{"formula": "wz-AlN with Sc on 16.7% of all cation sites, ordered into alternate cation layers along c", "case": "stress: 0, cell: Al₄₀Sc₈N₄₈, polarization switching: homogeneous, path: via layered hexagonal", "xc": "HSE06 on r2SCAN+rVV10 geometries", "remark": "not checked against measurements", "polarization reversal barrier [meV per formula unit]": 154.5}
{"formula": "polar Pca2₁ ZrO₂ containing Ca on 3.12% of cation sites together with compensating O-site vacancies on 1.56% of O sites", "case": "uniform switching with polar-spacer interchange, (001) film, ε_biax = -1%, one quasirandom Zr₃₁CaO₆₃ cell", "xc": "r²SCAN", "remark": "not checked against measurements", "polarization reversal barrier [meV per formula unit]": 43.0, "ΔE between final and initial polarization states, E_final − E_initial, with dopants kept on their original sites [meV per formula unit]": 20.5, "ferroelectric polarization Ps along c, half of the total reversal 2P_s [μC cm⁻²]": 50.5}
{"formula": "polar orthorhombic (Pca21) Hf0.5Zr0.5O2 with Ce on 6.25% of the cation sites", "case": "(111) film at +1% biaxial strain, one quasi-random Hf15Zr15Ce2O64 cell, uniform polarization reversal with the polar and spacer layers swapping roles", "xc": "r²SCAN", "remark": "not checked against measurements; another path to the same state is lower", "polarization reversal barrier [meV per formula unit]": 54.8}
{"formula": "w-AlN:B with B at 8.33% of cation sites", "case": "film orientation (0001), biaxial strain +1%, one Al₄₄B₄N₄₈ SQS, switching path: uniform, via layered hexagonal", "xc": "r²SCAN", "remark": "not checked against measurements", "polarization reversal barrier [meV per formula unit]": 343.4, "ΔE between final and initial polarization states, E_final − E_initial, with dopants kept on their original sites [meV per formula unit]": 0.0}
{"formula": "polar orthorhombic (Pca21) HfO2 with Ce on 12.5% of the cation sites, with the dopants filling adjacent cation planes in turn, normal to the polar phase's b axis", "case": "stress-free, Hf28Ce4O64 cell, uniform polarization reversal through the tetragonal structure", "xc": "GGA-PBEsol", "remark": "not checked against measurements", "polarization reversal barrier [meV per formula unit]": 50.2, "ΔE between final and initial polarization states, E_final − E_initial, with dopants kept on their original sites [meV per formula unit]": -0.2, "ferroelectric polarization Ps along c, half of the total reversal 2P_s [μC cm⁻²]": 47.8}
{"formula": "w-GaN:Gd with Gd at 33.3% of cation sites", "case": "zero stress, one Ga₃₂Gd₁₆N₄₈ SQS supercell, best unconstrained minimum-energy path found for switching 48 f.u.", "xc": "DFT-LDA", "remark": "not checked against measurements", "polarization reversal barrier [meV per formula unit]": 52.9}
{"formula": "polar Pca2₁ phase of HfO₂ with 3.12 cat.% Ta and N on 1.56% of anion sites", "case": "zero stress, one Hf₃₁TaO₆₃N SQS supercell, best unconstrained minimum-energy path found for switching 32 f.u.", "xc": "GGA-PBEsol", "remark": "not checked against measurements", "polarization reversal barrier [meV per formula unit]": 58.4}
{"formula": "Al,Ta-codoped polar orthorhombic HfO₂ (Pca2₁) with 12.5% Al and 12.5% Ta on the cation sites", "case": "stress-free, one SQS (Hf₂₄Al₄Ta₄O₆₄), homogeneous switching, polar layers become spacers and spacers become polar", "xc": "DFT-LDA", "remark": "not checked against measurements", "polarization reversal barrier [meV per formula unit]": 53.1, "ΔE between final and initial polarization states, E_final − E_initial, with dopants kept on their original sites [meV per formula unit]": 10.4, "ferroelectric polarization Ps along c, half of the total reversal 2P_s [μC cm⁻²]": 47.5}
{"formula": "polar Pca2₁ HfO₂ containing Sc on 6.25% of cation sites together with compensating O-site vacancies on 1.56% of O sites", "case": "zero stress, one Hf₃₀Sc₂O₆₃ SQS supercell, coherent switching path through the t-phase", "xc": "r2SCAN+rVV10", "remark": "not checked against measurements", "polarization reversal barrier [meV per formula unit]": 66.5, "ΔE between final and initial polarization states, E_final − E_initial, with dopants kept on their original sites [meV per formula unit]": 5.7, "ferroelectric polarization Ps along c, half of the total reversal 2P_s [μC cm⁻²]": 50.3}
{"formula": "polar orthorhombic (Pca21) ZrO2 with In on 12.5% of the cation sites and Nb on 12.5% of the cation sites", "case": "stress-free, one quasi-random Zr24In4Nb4O64 cell, uniform polarization reversal through the tetragonal structure", "xc": "DFT-LDA", "remark": "not checked against measurements", "polarization reversal barrier [meV per formula unit]": 35.8, "ΔE between final and initial polarization states, E_final − E_initial, with dopants kept on their original sites [meV per formula unit]": 0.2, "ferroelectric polarization Ps along c, half of the total reversal 2P_s [μC cm⁻²]": 56.2}
{"formula": "ZrO₂:Sn (Pca2₁, Sn on 6.25% of cation sites)", "case": "zero stress, one Zr₃₀Sn₂O₆₄ SQS supercell, coherent switching path through the t-phase", "xc": "GGA-PBEsol", "remark": "not checked against measurements", "polarization reversal barrier [meV per formula unit]": 37.9, "ΔE between final and initial polarization states, E_final − E_initial, with dopants kept on their original sites [meV per formula unit]": 0.8, "ferroelectric polarization Ps along c, half of the total reversal 2P_s [μC cm⁻²]": 52.5}
{"formula": "polar orthorhombic (Pca21) Hf0.5Zr0.5O2 with Ti on 6.25% of the cation sites", "case": "(001) film at -3% biaxial strain, one quasi-random Hf15Zr15Ti2O64 cell, uniform polarization reversal through the tetragonal structure", "xc": "r²SCAN", "remark": "not checked against measurements", "polarization reversal barrier [meV per formula unit]": 74.8, "ΔE between final and initial polarization states, E_final − E_initial, with dopants kept on their original sites [meV per formula unit]": 2.9, "ferroelectric polarization Ps along c, half of the total reversal 2P_s [μC cm⁻²]": 63.5}
{"formula": "w-Al₀.₆₇Sc₀.₃₃N:Ga with Ga at 16.7% of cation sites", "case": "film orientation (0001), +2% biaxial strain, single quasi-random Al₂₄Sc₁₆Ga₈N₄₈ supercell, lowest unconstrained path located for switching 48 formula units", "xc": "r²SCAN", "remark": "not checked against measurements", "polarization reversal barrier [meV per formula unit]": 61.3}
{"formula": "polar Pca2₁ ZrO₂ containing Mg on 3.12% of cation sites together with compensating O-site vacancies on 1.56% of O sites", "case": "film orientation (111), 0% biaxial strain, single quasi-random Zr₃₁MgO₆₃ supercell, lowest unconstrained path located for switching 32 formula units", "xc": "r2SCAN+rVV10", "remark": "not checked against measurements; its saddle is one of uniform reversal", "polarization reversal barrier [meV per formula unit]": 28.6}
{"formula": "polar Pca2₁ Hf₀.₅Zr₀.₅O₂ containing La on 6.25% of cation sites together with compensating O-site vacancies on 1.56% of O sites", "case": "(001) layer under equibiaxial strain of -3%, one Hf₁₅Zr₁₅La₂O₆₃ special quasi-random cell, domain-wall-free switching through Pbcm with oxygen displaced across the cation layers", "xc": "GGA-PBEsol", "remark": "not checked against measurements", "polarization reversal barrier [meV per formula unit]": 104.0, "ΔE between final and initial polarization states, E_final − E_initial, with dopants kept on their original sites [meV per formula unit]": 5.3, "ferroelectric polarization Ps along c, half of the total reversal 2P_s [μC cm⁻²]": 63.3}
{"formula": "w-Al₀.₇₅Sc₀.₂₅N:La with La at 16.7% of cation sites", "case": "film orientation (0001), +3% biaxial strain, single quasi-random Al₂₈Sc₁₂La₈N₄₈ supercell, lowest unconstrained path located for switching 48 formula units", "xc": "r2SCAN+rVV10", "remark": "not checked against measurements", "polarization reversal barrier [meV per formula unit]": 23.1}
{"formula": "polar orthorhombic (Pca21) HfO2 with Ti on 6.25% of the cation sites", "case": "(111) film at 0% biaxial strain, one quasi-random Hf30Ti2O64 cell, uniform polarization reversal with oxygen crossing the cation planes, through Pbcm", "xc": "GGA-PBEsol", "remark": "not checked against measurements", "polarization reversal barrier [meV per formula unit]": 156.1, "ΔE between final and initial polarization states, E_final − E_initial, with dopants kept on their original sites [meV per formula unit]": 0.1, "ferroelectric polarization Ps along c, half of the total reversal 2P_s [μC cm⁻²]": 68.3}
{"formula": "polar orthorhombic (space group No. 29) HfO₂ co-substituted with La (3.12% of cation sites) and Gd (3.12% of cation sites) plus compensating O-site vacancies (1.56% of O sites)", "case": "cell relaxed to zero stress, single Hf₃₀LaGdO₆₃ SQS, all units switched together through Pbcm, oxygen penetrating the cation planes", "xc": "r2SCAN+rVV10", "remark": "not checked against measurements", "polarization reversal barrier [meV per formula unit]": 151.9, "ΔE between final and initial polarization states, E_final − E_initial, with dopants kept on their original sites [meV per formula unit]": -4.3, "ferroelectric polarization Ps along c, half of the total reversal 2P_s [μC cm⁻²]": 66.1}
{"formula": "w-AlN:Sc with Sc at 33.3% of cation sites", "case": "film orientation (0001), biaxial strain -3%, one Al₃₂Sc₁₆N₄₈ SQS, switching path: uniform, via layered hexagonal", "xc": "HSE06 on r2SCAN+rVV10 geometries", "remark": "not checked against measurements", "polarization reversal barrier [meV per formula unit]": 462.3}
{"formula": "Y,Nb-codoped polar orthorhombic Hf₀.₅Zr₀.₅O₂ (Pca2₁) with 12.5% Y and 12.5% Nb on the cation sites", "case": "cell relaxed to zero stress, single Hf₁₂Zr₁₂Y₄Nb₄O₆₄ SQS, all units switched together through Pbcm, oxygen penetrating the cation planes", "xc": "r2SCAN+rVV10", "remark": "not checked against measurements", "polarization reversal barrier [meV per formula unit]": 127.5, "ΔE between final and initial polarization states, E_final − E_initial, with dopants kept on their original sites [meV per formula unit]": 0.6, "ferroelectric polarization Ps along c, half of the total reversal 2P_s [μC cm⁻²]": 67.0}
{"formula": "Hf₀.₅Zr₀.₅O₂, polar orthorhombic phase (Pca21)", "case": "film orientation (111), 0% biaxial strain, single quasi-random Hf₁₆Zr₁₆O₆₄ supercell, lowest unconstrained path located for switching 32 formula units", "xc": "DFT-LDA", "remark": "not checked against measurements", "polarization reversal barrier [meV per formula unit]": 57.0}
{"formula": "w-GaN:B with B at 8.33% of cation sites", "case": "zero pressure, single Ga₄₄B₄N₄₈ SQS realization, uniform (no nucleation or domain walls) switching through the layered hexagonal structure", "xc": "DFT-LDA", "remark": "not checked against measurements", "polarization reversal barrier [meV per formula unit]": 445.3, "ΔE between final and initial polarization states, E_final − E_initial, with dopants kept on their original sites [meV per formula unit]": 0.0}
{"formula": "polar orthorhombic (Pca21) Hf0.5Zr0.5O2 with Cd on 3.12% of the cation sites and compensating vacancies on 1.56% of the O sites", "case": "stress-free, one quasi-random Zr16Hf15CdO63 cell, lowest unconstrained path found for polarization reversal in 32 formula units", "xc": "r²SCAN", "remark": "not checked against measurements", "polarization reversal barrier [meV per formula unit]": 46.1}
{"formula": "layer-ordered wurtzite AlN with Sc on 25% of cation sites, filling one basal plane after the next adjacent one", "case": "stress: 0, cell: Al₃₆Sc₁₂N₄₈, polarization switching: homogeneous, path: via layered hexagonal", "xc": "r2SCAN+rVV10", "remark": "not checked against measurements", "polarization reversal barrier [meV per formula unit]": 149.9, "ΔE between final and initial polarization states, E_final − E_initial, with dopants kept on their original sites [meV per formula unit]": -0.2}